Calculated properties

compound	symmetry	theory	result	observed
Li2MnInO4	P4/mmm	r2SCAN meta-GGA	volumetric mass density 5.40 g/cm³; energy above the lowest-energy combination of other phases 106 meV/atom; cohesion energy 4.49 eV per atom; N(EF) 0.07 per eV per atom	-
AuSbTe	#164	r²SCAN+rVV10	volumetric mass density 9.80 g/cm³; cohesion energy 3.09 eV per atom; N(EF) 0.435 per eV per atom	-
HfRe2Si	#225	r2SCAN meta-GGA	volumetric mass density 15.85 g/cm³; energy above the lowest-energy combination of other phases 509 meV/atom; cohesion energy 6.65 eV per atom; N(EF) 0.87 per eV per atom	-
In2Ga3	I4mm	r2SCAN meta-GGA	volumetric mass density 6.44 g/cm³; cohesion energy 2.59 eV per atom; N(EF) 0.34 per eV per atom	-
NdZn2	#74	r2SCAN meta-GGA	volumetric mass density 7.22 g/cm³; energy above the lowest-energy combination of other phases -45 meV/atom; N(EF) 0.81 per eV per atom	-
SrPtSe2	#127	r2SCAN meta-GGA	volumetric mass density 7.69 g/cm³; energy above the lowest-energy combination of other phases 84 meV/atom; cohesion energy 4.43 eV per atom	-
Na2Pd2O3	Imm2	r2SCAN meta-GGA	volumetric mass density 4.97 g/cm³; energy above the lowest-energy combination of other phases 146 meV/atom; cohesion energy 3.63 eV per atom	-
HfPb	#225	r²SCAN+rVV10	volumetric mass density 12.72 g/cm³; cohesion energy 4.84 eV per atom; N(EF) 0.237 per eV per atom	-
Rh3Pb2Sn	#191	r2SCAN meta-GGA	volumetric mass density 11.38 g/cm³; energy above the lowest-energy combination of other phases 62 meV/atom; cohesion energy 4.41 eV per atom; N(EF) 0.31 per eV per atom	-
Li2Th(CN2)3	R32	DFT (PBEsol)	volumetric mass density 3.98 g/cm³	-
Sc5Ga3	#193	DFT (PBEsol)	volumetric mass density 4.42 g/cm³; N(EF) 1.28 per eV per atom	-
LiNiAl2	#166	r2SCAN meta-GGA	volumetric mass density 3.90 g/cm³; energy above the lowest-energy combination of other phases 92 meV/atom; cohesion energy 3.74 eV per atom; N(EF) 0.27 per eV per atom	-
Mg2TlAl	#225	r2SCAN meta-GGA	volumetric mass density 5.35 g/cm³; energy above the lowest-energy combination of other phases 123 meV/atom; cohesion energy 2.20 eV per atom; N(EF) 0.31 per eV per atom	-
Na2SrHgSb2	#156	r²SCAN+rVV10	volumetric mass density 5.51 g/cm³; energy above the lowest-energy combination of other phases 64 meV/atom; cohesion energy 2.40 eV per atom; N(EF) 0.04 per eV per atom	-
KSrSb	F-43m	r2SCAN meta-GGA	volumetric mass density 3.22 g/cm³; energy above the lowest-energy combination of other phases 69 meV/atom; cohesion energy 2.65 eV per atom	-
La2NiI2	#187	r2SCAN meta-GGA	volumetric mass density 5.22 g/cm³; energy above the lowest-energy combination of other phases 206 meV/atom; cohesion energy 3.96 eV per atom; N(EF) 0.50 per eV per atom	-
zavaritskite (BiOF)	-	r²SCAN+rVV10	volumetric mass density 9.45 g/cm³; energy above the lowest-energy combination of other phases -33 meV/atom; cohesion energy 4.11 eV per atom	density = 9.21 g/cm³ (zavaritskite, calculated from X-ray cell)
rock-salt CsF	-	r2SCAN meta-GGA	volumetric mass density 4.65 g/cm³; energy above the lowest-energy combination of other phases -352 meV/atom; cohesion energy 3.64 eV per atom	density = 4.5 g/cm³ (B1), cohesive energy = 164.5 kcal/mol
BaIr2H7	#65	DFT (PBEsol)	volumetric mass density 9.41 g/cm³; N(EF) 0.08 per eV per atom	-
NaTlSe	#216	r2SCAN meta-GGA	volumetric mass density 6.09 g/cm³; energy above the lowest-energy combination of other phases 202 meV/atom; cohesion energy 2.55 eV per atom	-
Bi2InAlSe6	#6	optB86b-vdW	volumetric mass density 6.52 g/cm³; energy above the lowest-energy combination of other phases 39 meV/atom	-
AgGaSiTe4	#82	r²SCAN+rVV10	volumetric mass density 5.62 g/cm³; energy above the lowest-energy combination of other phases -12 meV/atom; cohesion energy 3.22 eV per atom	-
CsLa(SeO4)2	P21/c	r2SCAN meta-GGA	volumetric mass density 4.52 g/cm³; energy above the lowest-energy combination of other phases -37 meV/atom; cohesion energy 4.43 eV per atom	-
SrPdAs2	Pmmm	r²SCAN+rVV10	volumetric mass density 5.94 g/cm³; energy above the lowest-energy combination of other phases 100 meV/atom; cohesion energy 3.92 eV per atom; N(EF) 0.36 per eV per atom	-
Rb2Zn(N3)4	#29	r2SCAN meta-GGA	volumetric mass density 2.70 g/cm³; energy above the lowest-energy combination of other phases 173 meV/atom; cohesion energy 3.96 eV per atom	-
Al2TeS4	#12	r²SCAN+rVV10	volumetric mass density 3.17 g/cm³; energy above the lowest-energy combination of other phases 71 meV/atom; cohesion energy 4.01 eV per atom	-
TiRh8Cu3Sn4	#221	r2SCAN meta-GGA	volumetric mass density 10.76 g/cm³; energy above the lowest-energy combination of other phases -10 meV/atom; cohesion energy 5.01 eV per atom; N(EF) 0.25 per eV per atom	-
InSbBr6	#5	vdW-DF-cx	volumetric mass density 4.53 g/cm³; energy above the lowest-energy combination of other phases 4 meV/atom	-
SrPt2Ge2	#129	r2SCAN meta-GGA	volumetric mass density 10.51 g/cm³; energy above the lowest-energy combination of other phases 9 meV/atom; cohesion energy 5.03 eV per atom; N(EF) 0.42 per eV per atom	-
Cs2PbSe2	Pm	DFT (PBE)	volumetric mass density 4.57 g/cm³; energy above the lowest-energy combination of other phases 31 meV/atom; cohesion energy 2.77 eV per atom	-
(NO2)H3F4	R3	r²SCAN+D4	volumetric mass density 1.67 g/cm³; energy above the lowest-energy combination of other phases 25 meV/atom	-
TaRe	#221	r2SCAN meta-GGA	volumetric mass density 18.84 g/cm³; cohesion energy 8.26 eV per atom; N(EF) 0.21 per eV per atom	-